Task: estimate the HSE06 result for a (112̄0)-oriented surface of Sn₂MgAs₂ [R3̄m, no. 166] (thickness t = 6.1 Å).
Answer: computed E_gap 0.88 eV

Q: What does SOGGA give for a neutral rhodium antisite on the iridium site in Rh₅IrMo₂ [Amm2, no. 38] (32-atom supercell, elemental reference states) (remark: doubtful: it includes the strain energy of another functional's geometry)?
A: The formation enthalpy is 0.18 eV.

Q: What does r2SCAN+D3(BJ)-ATM give for a neutral missing indium atom (13-fold site) in In₆Pd₅ [C2/m, no. 12] (supercell size: 33 atoms)?
A: The average DOS within approximately ±0.4 eV of the Fermi level is 0.351 states/eV per atom.

Task: estimate the PBEsol+DMFT result for Mg substituting for Mn in Mn3Al9Si [P63/mmc] (1 in 6).
Answer: largest persistent d-electron local moment in the paramagnet 0.893 μ_B and largest unscreened (instantaneous) d-shell local moment 2.109 μ_B

Q: What does PET-OMAD-S (machine-learned potential) give for a neutral missing tin atom (site 1 of 2) in Sn₃PtNb₁₂ [Pmmm, no. 47] (32-atom supercell, elemental reference states)?
A: The formation enthalpy is 4.07 eV.

Q: What does r2SCAN+SOC give for the (001) surface of Au2Cu [I4/mmm] (11.0 Å film) (remark: doubtful: it includes the strain energy of another functional's geometry)?
A: The surface formation energy is 0.88 J m-2.

Task: estimate the r2SCAN result for a (010)-oriented surface of Sc₃SiSe₂ [C2/c, no. 15] (thickness t = 17.2 Å).
Answer: surface formation energy 1.55 J m-2

Task: estimate the r2SCAN result for ordered ZnGa₁.₅Al₁.₅ [C2/m, no. 12].
Answer: computed E_gap 0.00 eV

Task: estimate the MVS result for a (101̄0)-oriented surface of Pd₆SiSb₂ [P6̄2m, no. 189] (thickness t = 18.1 Å).
Answer: average DOS within approximately ±0.2 eV of the Fermi level 0.316 states/eV per atom

Task: estimate the r2SCAN result for Ta6W5Mo [Immm].
Answer: heat of formation -0.11 eV/atom

Task: estimate the r2SCAN result for a (110)-oriented surface of CrMo₄V₄ [I4/mmm, no. 139] (thickness t = 19.2 Å).
Answer: average DOS within approximately ±0.2 eV of the Fermi level 0.718 states/eV per atom

Q: What does r2SCAN give for a (110)-oriented surface of Ni₂Zr₂GeSb [I4̄2d, no. 122] (thickness t = 6.3 Å)?
A: The average nearest-neighbor distance is 2.500 Å, the film thickness t from the outermost nuclear positions is 4.671 Å and the minimum interatomic distance is 2.434 Å.

Task: estimate the HSE06 result for a neutral missing copper atom (site 1 of 3) in Cu₃Ni [C2/m, no. 12] (32-atom host supercell, Ni-rich regime) (remark: doubtful: it includes the strain energy of another functional's geometry).
Answer: formation enthalpy 1.36 eV

Task: estimate the r2SCAN result for a neutral missing strontium atom in Ag₂SrS₂ [I4₁/amd, no. 141] (30-atom supercell, elemental reference states).
Answer: formation enthalpy 7.00 eV

Q: What does r2SCAN give for Al₆Ga₂N₄Sb₃As [Cm, no. 8] (remark: doubtful: it includes the strain energy of another functional's geometry)?
A: The ΔE_mix vs. Cmm2 GaAl₃N₂Sb₂ and Cmm2 GaAl₃N₂As₂ is 27.75 meV/atom.

Task: estimate the HSE06 result for a (112̄0)-oriented surface of corundum-type In₂O₃ (thickness t = 5.5 Å).
Answer: computed direct band gap 2.238 eV
Measurements on bulk In2O3 (cubic, Ia-3) find a band gap of 2.8 eV (direct).

Task: estimate the r2SCAN result for the (010) surface of Ti2Nb3N5 [C2/m] (4.3 Å film) (remark: doubtful).
Answer: average DOS within approximately ±0.2 eV of the Fermi level 0.640 states/eV per atom

Q: What does SCAN+rVV10 give for a neutral missing magnesium atom in ordered Mg₀.₅Zn₀.₅O [I4̄2d, no. 122] (32-atom supercell at +0.75% equibiaxial strain parallel to (001), pure elements as reservoirs) (remark: doubtful: it includes the strain energy of another functional's geometry)?
A: The formation enthalpy is 8.64 eV.

Q: What does HSE06 give for a sheet of Hf3TiS4Se4?
A: The computed largest spacing between adjacent energy levels near the Fermi level is 1.110 eV and the computed E_LUMO − E_HOMO is 1.110 eV.

Q: What does PBEsol give for InFrO₂ [I4̄2d, no. 122]?
A: The computed direct band gap is 1.700 eV.

Task: estimate the r2SCAN+D3(BJ) result for F substituting for S (site 3 of 6) in HfTaSnS6 [P3m1] (1 in 24).
Answer: substitution energy E_sub -1.66 eV

Q: What does HSE03 give for a slab cut parallel to the (110) plane of GaO (with a thickness of about 9 Å) (remark: doubtful: a missing or small moment may come from starting with too little spin, or none)?
A: The computed E_gap is 0.00 eV.

Q: What does TM give for the neutral nitrogen self-interstitial in Al₃Y₉N₂ [P3̄m1, no. 164] (28-atom supercell, elemental reference states) (remark: doubtful: it includes the strain energy of another functional's geometry)?
A: The formation enthalpy is -4.62 eV.

Q: What does HSE06 give for a neutral missing platinum atom in Al₆PtY₂Ge₄ [R3̄m, no. 166] (supercell size: 52 atoms)?
A: The average DOS within approximately ±0.4 eV of the Fermi level is 0.205 states/eV per atom.